DFT results

r2SCAN+U predicts that triclinic Sr4Fe2WMoO12 (space group P-1, triclinic) has a maximum spin moment within an atomic sphere of 3.88 Bohr magnetons. r2SCAN meta-GGA predicts that rhombohedral Li3U3S8 (space group R-3m, rhombohedral) has a magnitude of m_s(U) with SOC of 1.55 Bohr magnetons and a net spin moment μ_S from a spin-orbit calculation of 4.67 μB per formula unit. HSE06 hybrid DFT predicts that trigonal Np2O2Se (space group P-3m1, trigonal) has a theoretical smallest direct gap of 2.01 eV. r2SCAN meta-GGA predicts that NaCuZnF6 (space group P-31c) has a net magnetization of 0.22 μB per atom. r2SCAN+rVV10 shifted to the HSE06 gap predicts that monoclinic C14H16N2OS (space group P21, monoclinic) has an energy at which direct absorption first reaches 1 per micrometre of 3.71 eV, a theoretical absorption onset relative to the band gap of 0.01 eV, an energy at which direct absorption first reaches 10 per micrometre of 3.71 eV, a direct contribution to the absorption coefficient at 589 nm of 0.00 per μm and a photovoltaic efficiency limit of a 0.5 μm film from direct optical transitions of 0.5 %. r2SCAN meta-GGA gives Sc3Ag2Al7 (space group R-3m) an unscreened Drude plasma energy of 3.58 eV, a lowest of the three principal unscreened plasma energies of 3.41 eV, a lowest volume plasmon energy E_p of 14.57 eV, an absorptance averaged over the solar spectrum in the opaque limit of 42 %, a visible light transmittance of a 10 nm film of 17 % and a spectral width of the indefinite-permittivity range of 0.00 eV. r2SCAN meta-GGA predicts that cubic PtZnSn (space group F-43m, cubic) has an enthalpy of formation of -0.49 eV atom⁻¹. r2SCAN+rVV10 predicts that orthorhombic Ba5Ag2N (space group Fmmm, orthorhombic) has an average net Bader charge per Ba atom of 0.86 e, an average net Bader charge per Ag atom of -1.23 e and an average net Bader charge per N atom of -1.84 e. r2SCAN meta-GGA gives orthorhombic Ta6Mo5Ga (space group Immm, orthorhombic) a R(450 nm) of 53 %, a R(550 nm) of 56 %, a R(633 nm) of 59 % and a R(650 nm) of 60 %. r2SCAN+U gives Ca2AcUO6 (space group R3) a magnitude of m_s(U) with SOC of 0.85 Bohr magnetons and a net spin moment μ_S from a spin-orbit calculation of 0.94 μB per formula unit. r2SCAN+rVV10 predicts that orthorhombic Sr3Pt2Bi3 (space group Cmcm, orthorhombic) has a resistivity × MFP, worst axis of 58.2 ×10⁻¹⁶ Ω m². r2SCAN meta-GGA predicts that orthorhombic Zr3Zn3Ga2 (space group Cmcm, orthorhombic) has a Zr 4d PDOS at E_F (states/eV/Zr atom) of 1.20, a Zn 3d PDOS at E_F (states/eV/Zn atom) of 0.024, a Ga 4s PDOS at E_F (states/eV/Ga atom) of 0.014 and a Ga 4p PDOS at E_F (states/eV/Ga atom) of 0.22.